DFT results

Formula; Symmetry; System; Theory; Result
alpha-quartz silica; P3_221, no. 154; Zr_Si-O_i, charge +2, spin 1, about C1 symmetry, nucleus: O with 1 O at 1.22 Å, part of the defect and with the most spin; DD-PBE0 on HSE06 geometries; "isotropic ¹⁷O hyperfine coupling a -57.0 MHz; axial ¹⁷O hyperfine coupling b (A∥ = a + 2b) 58.6 MHz; quadrupole coupling eQVzz/h of ¹⁷O -7.58 MHz; net spin on the atom (in its Voronoi cell) 1.215 electrons"
GaN (10-10) surface, otherwise clean; -; reaction Cl* + H* → HCl(g) (recombinative desorption) at two top atoms that surface each other across a trough (Ga-Cl and N-H), surface cell area 1.32 nm²; r²SCAN+rVV10; zero-point correction to the reaction energy (to the separated products) -0.16 eV